AlN(10-10), with one OH on each top Al and one H on each top N, band of the symmetric Si-C stretch of CH3 bonded to Si (one mode per cell) at the reacting site after the step O-H* + SiMe3(NMe2) → O-SiMe3* + HNMe2, 0.9 nm² cell / GGA-PBEsol (remark: not checked against measurements; the product may have lower forms; rough, from few k-points) / IR intensity per cell summed over both in-plane directions: 24 km/mol
C-type Y₂O₃, vanadium dopant on an Y site, lowest formation energy configuration for each q / r2SCAN meta-GGA (remark: the supercell may bias an open shell's anisotropy; not checked against measurements) / lowest eigenvalue of the elastic dipole tensor in charge state 0 (positive for lattice expansion): -13.7 eV / intermediate principal elastic dipole component, charge 0 (sign convention: positive = expansive): -11.1 eV / elastic dipole tensor, max. principal value (q = 0, > 0 for expansion): -9.4 eV
diamond cubic Si [Fd-3m], As on Si's site next to interstitial N, net spin 1 μB at charge +1 and 0 μB at charge 0 / HISS + one-dimensional multiphonon theory with HSE06 coupling (remark: one charge is never the lowest (negative U); such values missed their lab check badly, and real capture can be far faster) / direct multiphonon-emission cross section for valence-band hole capture at 300 K, q = 0: 1.4e-14 cm²
Ni(PF₃) adsorbed on the (101̄1) facet of Ni₂Al₃ with Al as the terminating layer / rev-vdW-DF2 / minimum adsorbate–surface Ni–Al distance: 2.31 Å / d_min(Ni_ads-Ni_surf): 2.52 Å / intramolecular Ni–P bond length of the adsorbed species: 2.03 Å / intramolecular F–P bond length of the adsorbed species: 1.59 Å
clean NiSi(010) surface (indexed in Pnma with b as the shortest axis), surface Si atom (bonded to 4 Ni and Si, and to Pt of the adsorbate; 0.1 Å below the adsorbate-free surface's top heavy atom) beside reacted Pt(MeCp)Me3 (split into C2H6Pt (on Ni and Si), C6H7 (on Ni and Si) and CH3 (on Si)), coverage = 0.89/nm2 / RPBE ΔSCF on r2SCAN+rVV10 geometries (remark: its lab check passed, but had no case like this; the thin slab distorts; the surface is metastable, as it has a lower form; other products may be lower) / Si 2p3/2 core-level binding energy relative to EF (calibrated against one experimental peak): 99.66 eV / silicon 2p3/2 core-electron binding energy shift (ΔCEBE) from the same level in the substrate: -0.01 eV
SiH₃Cl* → SiH₂Cl* + H* on a RuSi(110) slab (CsCl type, Ru/Si-terminated) with a preadsorbed Si coverage of 14.4 nm⁻², lateral cell area: 0.97 nm² / r2SCAN+rVV10//rev-vdW-DF2 (remark: the same calculation in rev-vdW-DF2 missed its lab check on clean surfaces' barriers; the surface itself rearranges) / Ea of the reverse step, with the products adsorbed apart as the reference: 1.06 eV
gaseous PtCl4, name: platinum tetrachloride / binary-encounter-Bethe (BEB) theory on G0W0 levels//ωB97X-D3(BJ) (remark: not checked against measurements) / total electron ionization cross section at 12 eV: 0.311 Å² / total electron ionization cross section at 15 eV: 2.78 Å² / total electron ionization cross section at 20 eV: 7.55 Å² / total electron ionization cross section at 30 eV: 13.8 Å² / total electron ionization cross section at 50 eV: 18.6 Å² / total electron ionization cross section at 70 eV: 19.5 Å²
bare GaN(10-10), surface Ga atom (bonded to 3 N, and to O of the adsorbate; level with the adsorbate-free surface's top heavy atom) beside intact adsorbed HCOOH, coverage 1.01 per nm² / r2SCAN on r2SCAN+rVV10 geometries (remark: at best metastable, as a reacted form is lower) / atoms-in-molecules (AIM) charge on Ga in the ground state: 1.69 e / final-state partial charge on Ga from Bader analysis, including the charge of the core hole: 2.00 e
cubic ZnS, Sr dopant on a Zn site, μi = μi(pure element) for every species / HSE06 hybrid DFT (remark: not converged with the cell's size; not checked against measurements) / formation energy at the VBM for charge state +1: -0.72 eV
SiO₂ on the {0001} faces of 4H-SiC, Si dangling bond (backed by three C) with added SH (charge 0; 0.8 Å into the amorphous SiO2 from the interface at the Si face (0001) of 4H-SiC; nearest its centre are S at 0.8 Å, H at 1.3 Å and Si at 1.7 Å) in a stack / PBEsol on HSE06 geometries (remark: atoms' shifts narrowly missed their lab check; one small model of the interface) / defect-induced Si 2p BE shift in the initial-state approximation (one atom, 3.0 Å from the defect center): 0.07 eV / defect-induced O 1s BE shift in the initial-state approximation (one atom, 3.0 Å from the defect center): -0.41 eV / defect-induced C 1s BE shift in the initial-state approximation (one atom, 3.1 Å from the defect center): 0.19 eV / defect-induced Si 2p BE shift in the initial-state approximation (one atom, 3.2 Å from the defect center): 0.05 eV / defect-induced O 1s BE shift in the initial-state approximation (one atom, 3.3 Å from the defect center): 0.11 eV / defect-induced Si 2p BE shift in the initial-state approximation (one atom, 3.3 Å from the defect center): -0.32 eV
entrance-channel complex of the gas-phase Pt(CH₃O)(CH₃)(CO)₂ + CH₃OH → Pt(CH₃O)₂(CO)₂ + CH₄ protolysis, singlet state / ωB97M-V//ωB97X-D3(BJ) (remark: not checked against measurements) / enthalpy at 298 K with respect to the infinitely separated reactants: -36.2 kJ mol⁻¹
alpha-Al2O3 [R-3c], C on Al's site next to a vacancy of Al, charge +1, spin 3/2, about C1 symmetry, nucleus: C with 3 O at 1.28 to 1.29 Å, part of the defect, 6.88 Å from the atom with the most spin / HSE06 hybrid DFT (remark: a state with opposed spins is lower; the ground state is unsure) / smallest-magnitude principal value of the ¹³C hyperfine tensor: -0.11 MHz / A(¹³C) principal value (second largest in magnitude): -0.44 MHz / ¹³C hyperfine principal value Azz (largest in magnitude): 0.58 MHz / core polarisation term of the ¹³C isotropic HFCC: 0.00 MHz
Ir [No. 225], In randomly substituted for Ir, N_defects/N_sites = 2.9/100 / GGA-PBEsol / root-mean-square displacement of atoms from their ideal lattice positions: 0.04 Å / largest eigenvalue of the strain tensor relative to the volume-matched perfect crystal, in any cell, accurate to within 2 points: 0.1 %
Ru(101̄0) with 6.5 Cl/nm² on the terrace, etch step *RuO2 + *Cl → RuO2Cl(g) (the Ru is an adatom, and takes Cl from the terrace), A = 0.92 nm² per surface cell / r2SCAN+rVV10 (remark: not checked against measurements; r2SCAN+rVV10's magnetism here may be an artefact) / reaction energy excluding product desorption: 0.33 eV
antipolar orthorhombic (Pbca) Hf0.5Zr0.5O2 with Sr on 3.12% of the cation sites and compensating vacancies on 1.56% of the O sites, clamped to the polar phase's (111) plane at -2% biaxial strain, in its own lowest orientation, one quasi-random Zr16Hf15SrO63 cell / DFT-LDA (remark: not checked against measurements) / energy difference from the polar Pca2_1 film, E − E_film(Pca2_1): -22.9 meV per formula unit
C [No. 227], substitutional Ni atom, q = +2 / GGA-PBEsol (remark: from a small supercell, whose images affect the defect strongly) / onsite force constant Φii of the nickel atom along any direction: 32.0 eV/Å²
wurtzite Al₀.₆₇Sc₀.₃₃N alloyed with Ca and Hf at 4.17% and 4.17% of the cation sites, respectively, σ = 0, single SQS configuration, Al₂₈Sc₁₆Hf₂Ca₂N₄₈ / DFT-LDA / κ⊥ (static, perpendicular to c, fixed strain): 10.18 / low-frequency dielectric constant for E ∥ c, clamped cell: 14.59
zinc-blende GaP [F-43m], Ti on Ga's site, charge -1, spin 1, about Td symmetry, nucleus: P with 4 Ga at 2.35 to 2.36 Å, 5.97 Å from the atom with the most spin, mean of 12 alike / HSE06 hybrid DFT (remark: the isotropic part lacks core polarization) / ³¹P A-tensor principal component of least magnitude: 2.62 MHz / ³¹P hyperfine parameter Ayy (principal value of intermediate magnitude): 2.68 MHz / largest-magnitude principal value of the ³¹P hyperfine tensor: 3.82 MHz
amorphous oxide with a metal composition of In:Ga:Zn = 3:2:1, O atom (bonded to 2 In and 1 Ga; 3.41 Å from the defect) at an O vacancy (charge +2; the missing O was bonded to 1 In, 1 Ga and 1 Zn; nearest metals In at 2.2 Å, Ga at 2.5 Å, Zn at 2.7 Å, Zn at 2.7 Å and In at 3.5 Å) / LAK on r2SCAN geometries (remark: such values missed their lab check; a learned potential made the glass) / ¹⁷O NMR quadrupolar coupling parameter C_Q: 5.33 MHz
amorphous In-Ga-O with In:Ga = 2:1, O atom (bonded to 2 In and 1 Ga at 1.82 to 2.07 Å), defect-free, melt-quenched sample 4 / r2SCAN meta-GGA (remark: such values missed their lab check; a learned potential made the glass) / ¹⁷O NMR quadrupolar coupling parameter C_Q: 5.11 MHz / EFG tensor asymmetry: 0.67
β-phase Si₃N₄ (0001) surface functionalized with NH₂ at 6.0 groups/nm² and NH at 6.0 groups/nm², etch step (*N)2(*NH)SiF + HF(g) → (*N)2SiF2···*NH2 (HF adding across the Si-N back bond (to *NH); biaxially strained by -4%), 1.38 nm² slab model / HSE06-D3(BJ)//r2SCAN+rVV10 with a CCSD(T) cluster correction (remark: not checked against measurements) / adsorption energy E_ads before reaction (negative = exothermic): -0.83 eV
amorphous oxide with a metal composition of In:Ga:Zn = 1:3:6, O atom (neighbours Ga at 1.84 Å (which has 4 O), Zn at 1.93 Å (4 O), In at 2.21 Å (6 O); 3.0 Å from the defect) at an O vacancy (charge +2; the missing O was bonded to 1 Ga and 3 Zn; nearest metals Zn at 2.0 Å, Zn at 2.0 Å, Ga at 2.2 Å, Zn at 2.8 Å and Ga at 3.0 Å) / HSE06 on r2SCAN geometries (remark: such values missed their lab check; a learned potential made the glass; includes a lasting rearrangement of the glass; the sign means little, as η is near 1) / ¹⁷O NMR quadrupolar coupling parameter C_Q: -3.86 MHz / EFG tensor asymmetry: 0.95
reactant complex (RC) for the ligand-exchange reaction TaH₂I₃ + AlH₃ → TaH₃I₂ + AlH₂I in the gas phase, singlet state / ωB97X-D3(BJ) / length of the Ta–I bond that is cleaved in the reaction: 2.62 Å / MBO(Ta–I) for the bond broken during the reaction: 1.29 / length of the Al–H bond that is cleaved in the reaction: 1.72 Å / MBO(Al–H) for the bond broken during the reaction: 0.40 / distance between the Ta and H atoms that become bonded in the reaction: 1.88 Å / Ta-H Mayer bond order (bond formed by the reaction): 0.49
anatase TiO2 with 1 Zn for Ti and 1 interstitial Zn in 8 formula units, lowest arrangement found, stress-free / DFT-LDA (remark: the same calculation in r2SCAN+rVV10 missed its lab check; functionals give different forms of the rutile cell; these methods wrongly put other TiO2 phases below rutile) / energy relative to rutile: -20.4 meV per formula unit
anatase TiO2 [I41/amd], N on O's site, net spin 1 μB at charge 0 and 0 μB at charge -1 / DD-r2SCAN (remark: one charge is never the lowest (negative U); such values missed their lab check) / vertical emission energy for radiative capture of an electron by the defect in charge state 0: 0.87 eV / vertical photoionization energy for electron emission from charge state -1: 3.20 eV
rock-salt GaN co-doped with 8.33 at.% Ca and 4.17 at.% Nb (cation basis), σ = 0, single SQS configuration, Ga₄₂Ca₄Nb₂N₄₈ / r2SCAN+rVV10 (remark: not checked against measurements) / a-axis length: 4.290 Å
TaN [No. 225], free-standing [100] NW (diameter 0.99 nm), wire stoichiometry Ta₁₆N₁₆, 32 atoms in the 1D unit cell, temperature 300 K, axial current flow / PBEsol + non-self-consistent spin-orbit coupling on rescaled r2SCAN geometries (remark: not checked against measurements; functionals differ widely on its moments) / conductance in the ballistic limit (Fermi energy shifted by -0.2 eV): 9.01 G₀ / conductance in the ballistic limit (Fermi energy shifted by -0.1 eV): 8.65 G₀ / conductance in the ballistic limit (Fermi energy shifted by +0.1 eV): 7.87 G₀ / conductance in the ballistic limit (Fermi energy shifted by +0.2 eV): 8.26 G₀
amorphous In-Zn-O with In:Zn = 2:1, In atom (neighbours O at 2.03, 2.12, 2.18, 2.24 and 2.26 Å; nearest metal In at 3.08 Å; 3.99 Å from the defect) at an O vacancy (charge +2; the missing O was bonded to 3 In and 1 Zn; nearest metals Zn at 2.1 Å, In at 2.4 Å, In at 2.5 Å, In at 3.0 Å and Zn at 3.7 Å) / HSE06 ΔSCF on r2SCAN geometries (remark: not checked against measurements; a learned potential made the glass; includes a lasting rearrangement of the glass; without the cell's charged background, about 0.2 eV higher per unit of positive charge) / core-electron binding energy shift ΔCEBE of In 3d from the In mean in the defect-free film: 0.14 eV
bilayer of GaSe-type GaInTe2 (Te-Ga-In-Te from the bottom) on GaSe-type GaInTe2 (Te-In-Ga-Te from the bottom) in AbbA AbbA stacking, registry given bottom first, anions in caps / DFT-LDA (remark: not checked against measurements) / total energy relative to the AbbA BccB-stacked bilayer: 96.93 meV per unit cell / interlayer distance between facing atomic planes: 4.188 Å
NH-terminated TiN(111) (1 ML of NH on the sites of the next N layer), C atom (in C2H6In; bonded to 3 H and In; one of 2 alike) of the adsorbed product of the step N-H* + InMe3 → N-InMe2* + CH4, coverage = 1.08/nm2 / r2SCAN on r2SCAN+rVV10 geometries (remark: an idealized termination; the product may have lower forms) / atoms-in-molecules (AIM) charge on C in the ground state: -0.41 e / peak-to-peak variation of the initial-state carbon 1s shift among like atoms: 0.07 eV
amorphous SiO₂ surface with 4.1 OH groups per nm², band of the symmetric C-H stretch of CH3 bonded to C (2 modes per cell) at the reacting site before the step O-H* + (O)2Hf(NEtMe)2* → (O)3Hf(NEtMe)* + HNEtMe (earlier: Hf(NEtMe)4 binds at O-H and loses NEtMe as HNEtMe, then the grafted group loses NEtMe as HNEtMe to another O-H), A_cell = 1.5 nm² / r2SCAN+rVV10 (remark: one small patch, and a learned potential made the glass) / average bond length for the stretching mode: 1.095 Å / Cartesian harmonic force constant k coupling the two atoms along their bond: 29.4 eV/Å²
nitrogen substituting for oxygen together with added fluorine near the amorphous Al₂O₃/amorphous InGaZnO₄ interface, depth in a-InGaZnO₄ = 0.2 Å, relative to interface 1 / HSE06 hybrid DFT (remark: one site in one model; its depth differs with its charge; not checked against measurements) / fluorine binding energy with respect to interstitial F 6.3 Å into amorphous InGaZnO₄ (positive = bound), Fermi level at the conduction-band minimum of amorphous InGaZnO₄: 0.51 eV